First-principles data

amorphous oxide with a metal composition of In:Ga:Zn = 1:3:6, O atom (bonded to 2 Ga and 1 Zn at 1.82 to 2.10 Å), defect-free, quenched sample 5
functional: LAK on r²SCAN geometries
remark: such values missed their lab check; a learned potential made the glass
oxygen-17 quadrupolar coupling C_Q: 5.79 MHz

gaseous Hf(SiH3)(NMe2)3⁺, doublet, cation of: tris(dimethylamido)(silyl)hafnium
functional: ωB97X-D3(BJ)
zero-point energy EZP: 7.426 eV

a-InGaZnO4 (6.9 OH/nm²), band of the rock of SiH2 bonded to two O (mixed with the bend of OH bonded to Ga and Si; one mode per cell) at the reacting site after the step O-SiH2(NHtBu)* + H2O → O-SiH2(OH)* + tBuNH2 (earlier: SiH2(NHtBu)2 binds at O-H and loses NHtBu as tBuNH2), 1.2 nm² cell
functional: r²SCAN+rVV10
remark: such values missed their lab check in r2SCAN+rVV10; one small patch, and a learned potential made the glass; the product may have lower forms
ω_harm: 672 1/cm

hydrolysis of SiH(GeH3)2–GeH3 (a cluster mimicking SiGe) at the Si–Ge bond promoted by H3PO4(aq), 3 further explicit waters, etchant at 1 mol/L, direct path with no adduct
functional: LC-ωPBE-D3(BJ)/SMD//B3LYP-D4
remark: this method missed its lab check; the change with temperature is unreliable; ωB97M-V's barriers for Ge and SiGe are far above those from measured etch rates
base-10 logarithm of the per-bond Eyring rate in s⁻¹ at 80 °C and an etchant concentration of 1 mol L⁻¹: -10.0
base-10 logarithm of the per-bond Eyring rate in s⁻¹ at 160 °C and an etchant concentration of 1 mol L⁻¹: -7.6